Calculated properties

Calculations on a (11-20)-oriented surface of hexagonal molybdenum phosphide (d_slab = 8.0 Å) with GGA-PBE (remark: doubtful: it includes the strain energy of another functional's geometry) yield a specific surface energy of 2.45 J/m^2.
With SevenNet-0 (machine-learned potential), we obtain for a (010)-oriented surface of orthorhombic InSc2N3 (Immm) (d_slab = 9.1 Å) a specific surface energy of 0.87 J/m^2.